rev-vdW-DF2 predicts that nickel on the ruthenium site (13-fold site) in Ru3NbSi2 (P4/mmm) (1/12 substitution) has a density of states within about 0.4 eV of the Fermi energy of 0.499 states/eV per atom.
r²SCAN gives tin on the indium site (site 1 of 4) in AlGaIn4Sb6 (C2) (1/12 substitution) a density of states within about 0.4 eV of the Fermi energy of 0.385 states/eV per atom.